DFT results

With r2SCAN, we obtain for Zr$_{5}$GaSb$_{3}$ (P6$_{3}$/mcm, no. 193) a density of 7.78 g/cm³, an energy above competing phases of -79 meV/atom, a cohesive energy of 5.20 eV/atom and a states at Fermi level of 0.38 per eV per atom. With r2SCAN, we obtain for K$_{2}$MgS$_{2}$ (Ibam, no. 72) a density of 2.01 g/cm³, an energy above competing phases of -35 meV/atom and a cohesive energy of 3.38 eV/atom. Calculations on LaAlGeI$_{2}$ (R3m, no. 160) with r²SCAN+D4 yield a density of 4.85 g/cm³ and an energy above competing phases of 161 meV/atom. With r²SCAN+U, we obtain for MnAl$_{2}$Cl$_{8}$ (C2/m, no. 12) a density of 2.09 g/cm³ and an energy above competing phases of 6 meV/atom. Calculations on Rh$_{3}$H$_{8}$ (I4/mmm, no. 139) with r2SCAN yield a density of 7.17 g/cm³, an energy above competing phases of -31 meV/atom, a cohesive energy of 3.21 eV/atom and a states at Fermi level of 0.13 per eV per atom. With r²SCAN+rVV10, we obtain for rock-salt LiBr a density of 3.59 g/cm³, an energy above competing phases of -927 meV/atom and a cohesive energy of 3.29 eV/atom. In experiments on LiBr (Fm-3m), the density is 3.464 g/cm³ (298 K, given as specific gravity) and the cohesive energy is 149.7 kcal/mol (298 K). Calculations on Y$_{2}$Ir$_{5}$B$_{2}$ (R$\bar{3}$m, no. 166) with PBE yield a density of 14.11 g/cm³, an energy above competing phases of -20 meV/atom, a cohesive energy of 7.14 eV/atom and a states at Fermi level of 0.38 per eV per atom. With r2SCAN, we obtain for CaNiGe (Pnma) (no spin) a density of 5.33 g/cm³, a cohesive energy of 4.08 eV/atom and a states at Fermi level of 0.63 per eV per atom. With r2SCAN, we obtain for Zr5Pb3 (P63/mcm) a density of 9.47 g/cm³, an energy above competing phases of -29 meV/atom, a cohesive energy of 4.98 eV/atom and a states at Fermi level of 0.56 per eV per atom. With r²SCAN+U, we obtain for MnAlF$_{5}$ (Cmcm, no. 63) a density of 3.47 g/cm³ and an energy above competing phases of 12 meV/atom. When MnAlF5 (Ama2) is measured, the density is 3.52 g/cm³ (pycnometry). With r²SCAN+rVV10, we obtain for KSi2N3 (P21/c) a density of 3.23 g/cm³, an energy above competing phases of 130 meV/atom and a cohesive energy of 5.22 eV/atom. Calculations on YCoGa$_{5}$ (P4/mmm, no. 123) with r2SCAN yield a density of 6.96 g/cm³, an energy above competing phases of -1 meV/atom, a cohesive energy of 3.74 eV/atom and a states at Fermi level of 0.26 per eV per atom.